First-principles data

| Crystal | Symmetry | Case | Functional | Remark | Relative energy E_rel (reference: Aem2 ordering) [meV per atom] |
|---|---|---|---|---|---|
| SSnTe | No. 6 | ordering with Pm symmetry, 43% of pairs unlike | MACE-MPA-0 (machine-learned potential) | doubtful: it includes the strain energy of another functional's geometry | -3.061 |